{"formula": "BaPuS3", "sg": "Pnma", "xc": "r²SCAN+rVV10 shifted to the HSE06 gap", "computed excess of the optical onset over the energy gap [eV]": 0.28, "direct absorption onset at α = 10 μm⁻¹ [eV]": 2.09, "optical absorption coefficient for vertical transitions at a wavelength of 589 nm [per μm]": 12, "theoretical maximum power conversion efficiency of a 0.5 μm thick solar cell from direct absorption [%]": 22.3}
{"formula": "Ca2Pt2O7", "sg": "Fd-3m", "xc": "r²SCAN", "bare conduction-electron plasma energy Ep [eV]": 1.41, "solar absorptance of an opaque sample [%]": 73, "T_lum (film thickness 10 nm) [%]": 83, "mean imaginary part of the interband dielectric function from 800 to 2500 nm": 9.4}
{"formula": "IrZrLiGe", "sg": "F4̄3m", "xc": "r²SCAN + spin-orbit coupling", "valence-band spin splitting Δv [meV]": 6, "spin-splitting coefficient αVB [eV Å]": 0.12, "spin-splitting energy ΔE (CB) [meV]": 0.00}
{"formula": "AlZr₂Si₂", "sg": "C2/c", "xc": "r²SCAN", "CIELAB lightness L*": 76, "a*": 1, "CIELAB b* (+ yellow, − blue)": 0.00, "CIELAB chroma C*": 1}
{"formula": "Y₃Ge₄", "sg": "Cmcm", "xc": "r²SCAN", "stiffness coefficient c44 [GPa]": 50.7, "stiffness coefficient c55 [GPa]": 66.2, "stiffness coefficient c66 [GPa]": 57.2}
{"formula": "Sr2Mo2O5N", "sg": "Pmmm", "xc": "r²SCAN+U", "mean Bader atomic volume of strontium [Å^3]": 16.1, "mean Bader atomic volume of molybdenum [Å^3]": 9.7, "mean Bader atomic volume of oxygen [Å^3]": 12.5, "mean Bader atomic volume of nitrogen [Å^3]": 13.4}
{"formula": "Mg6GaSn2", "sg": "Immm", "xc": "r²SCAN", "Ga 4s projected DOS at the Fermi level (states/eV per Ga atom)": 0.013, "Ga 4p projected DOS at the Fermi level (states/eV per Ga atom)": 1.04, "Sn 5s projected DOS at the Fermi level (states/eV per Sn atom)": 0.011, "Sn 5p projected DOS at the Fermi level (states/eV per Sn atom)": 0.62}
{"formula": "Cs2CO3", "sg": "P21/c", "xc": "r²SCAN", "Cs 5p PDOS per atom integrated over occupied states": 5.9, "centroid of the occupied Cs 5p PDOS (E_VBM = 0) [eV]": -7.42, "C 2p PDOS per atom integrated over occupied states": 1.4, "centroid of the occupied C 2p PDOS (E_VBM = 0) [eV]": -5.49, "O 2p PDOS per atom integrated over occupied states": 4.9, "centroid of the occupied O 2p PDOS (E_VBM = 0) [eV]": -2.73}
{"formula": "SnRh₂Mg", "sg": "P4/mmm", "xc": "r²SCAN", "ħω_p [eV]": 3.67, "r.m.s. Fermi speed [×10⁵ m/s]": 5.68, "resistivity–mean free path product (ρλ) [×10⁻¹⁶ Ω m²]": 23.9, "minimum plasma frequency [eV]": 3.25, "maximum plasma frequency [eV]": 4.40, "product of bulk resistivity and mean free path (ρ0λ) along the optimal axis [×10⁻¹⁶ Ω m²]": 15.6}
{"formula": "PdNiTaTi", "sg": "P4mm", "xc": "r²SCAN", "average volume per atom [Å^3/atom]": 15}
{"formula": "V2RhC", "sg": "R3m", "xc": "r²SCAN", "imaginary dielectric function ε2 (interband only) at 0.5 eV": 85, "imaginary dielectric function ε2 (interband only) at 0.75 eV": 107, "imaginary dielectric function ε2 (interband only) at 1 eV": 56, "imaginary dielectric function ε2 (interband only) at 1.25 eV": 52, "imaginary dielectric function ε2 (interband only) at 1.5 eV": 47, "imaginary dielectric function ε2 (interband only) at 2 eV": 30}
{"formula": "PtAg3Au4", "sg": "I4/mmm", "xc": "r²SCAN", "DOS(EF) [per eV per atom]": 0.28}
{"formula": "Au₃Mo₂Ti₄C₃", "sg": "C2/c", "xc": "r²SCAN", "mean Bader atomic volume of titanium [Å^3]": 9.2, "mean Bader atomic volume of molybdenum [Å^3]": 13.7, "mean Bader atomic volume of gold [Å^3]": 22.4, "mean Bader atomic volume of carbon [Å^3]": 11.4}
{"formula": "Co₄VHf", "sg": "F4̄3m", "xc": "r²SCAN", "ħω_p [eV]": 2.99, "r.m.s. Fermi speed [×10⁵ m/s]": 2.34, "resistivity–mean free path product (ρλ) [×10⁻¹⁶ Ω m²]": 14.4, "current spin polarisation P [%]": -8}
{"formula": "Al₄ThC₄", "sg": "I4/m", "xc": "HSE06", "computed smallest direct band-gap energy Eg,dir [eV]": 0.83, "computed band gap with SOC [eV]": 0.36, "computed spin-orbit-corrected direct band-gap energy [eV]": 0.83}
{"formula": "Ca2NiRuGe2", "sg": "P-4m2", "xc": "r²SCAN", "electric field gradient Vzz at Ge [×10²¹ V/m²]": 3.12, "EFG asymmetry (Ge)": 0.73, "modulus of the germanium nuclear quadrupole coupling e²Qq/h [MHz]": 14.8, "highest nuclear quadrupole resonance frequency of germanium [MHz]": 2.36}
{"formula": "CsCl-type TlLa", "xc": "r²SCAN", "imaginary dielectric function ε2 (interband only) at 0.5 eV": 31, "imaginary dielectric function ε2 (interband only) at 0.75 eV": 47, "imaginary dielectric function ε2 (interband only) at 1 eV": 45, "imaginary dielectric function ε2 (interband only) at 1.25 eV": 41, "imaginary dielectric function ε2 (interband only) at 1.5 eV": 29, "imaginary dielectric function ε2 (interband only) at 2 eV": 21}
{"formula": "Ru₃Ba₆O₁₂Cl₂", "sg": "P3̄m1", "case": "99Ru Mössbauer spectroscopy", "xc": "r²SCAN", "average Mössbauer isomer shift (IS) referenced to ruthenium metal [mm/s]": -0.03}
{"formula": "Ca2InN", "sg": "R-3m", "xc": "r²SCAN", "mean Bader atomic volume of calcium [Å^3]": 14.7, "mean Bader atomic volume of indium [Å^3]": 42.1, "mean Bader atomic volume of nitrogen [Å^3]": 20.2}
{"formula": "Ca2Co2RhIr2B4", "sg": "Fmmm", "xc": "r²SCAN", "shortest Co–B distance [Å]": 2.07, "shortest Ir–B distance [Å]": 2.09, "shortest Rh–B distance [Å]": 2.12, "shortest Ca–Ir distance [Å]": 3.02}
{"formula": "RhMgEu", "sg": "P6̄2m", "xc": "r²SCAN", "μ_0M_s [T]": 1.24, "spin polarization at EF [%]": 51}
{"formula": "PdZnCuF₆", "sg": "C2/c", "xc": "r²SCAN+U", "F 2p PDOS per atom integrated over occupied states": 5.7, "centroid of the occupied F 2p PDOS (E_VBM = 0) [eV]": -4.18}
{"formula": "Mn₄Hf₃Si₄", "sg": "Immm", "xc": "r²SCAN", "absolute value of the spin moment μS at the Mn site (SOC included) [Bohr magnetons]": 2.79}
{"formula": "CdB₃O₃(OH)₅·H₂O", "sg": "P1̄", "xc": "r²SCAN+rVV10", "O 2p PDOS per atom integrated over occupied states": 5.0, "centroid of the occupied O 2p PDOS (E_VBM = 0) [eV]": -3.17}